Q: What does r²SCAN+rVV10 give for the etch step *AlBr + HBr(g) → *AlBr-Br + H (on 1 Br) (HBr splitting its H-Br bond; once the site has reacted with 1 HBr) on amorphous-phase Al₂O₃ with a clean, unfunctionalized surface (at a site with one Al that starts bonded to O at 1.71, O at 1.79, O at 1.82 and Br at 2.27 Å, 1.11 nm² cell) (remark: one patch of a glass that a learned potential made; charges from the smooth valence density)?
A: The Bader charge of the reacting Al atom at the transition state is 2.46 e, the Bader charge of the reacting O atom at the transition state is -1.64 e, the Bader charge of the reacting Br atom at the transition state is -0.38 e and the Bader charge of the reacting H atom at the transition state is 0.26 e.